Crystal; Method; ΔE_seg (bulk reference) [eV]
As for Si in plane 2 (site 1, with 4 Si as neighbours) at a contact of amorphous Ti0.50Si0.50 on Si, sample 15; PET-MAD (a learned potential, unrelaxed); 0.14